Computed values

According to r2SCAN + T-matrix and Boltzmann transport, the point defect Hf_C in 4H-SiC (4H structure, Hf relaxed to an interstitial-like position next to the vacant hexagonal carbon site, defect charge +2, 1×10²⁰ defects per cm³, excluding scattering by free carriers, mean over crystal directions) (remark: this method missed its lab check on dopants that give free carriers; the defect's scattering is probably a little low) has a κ_L reduction at 300 K of 78 % and an increase in thermal resistivity at 300 K of 8.3 m K/kW.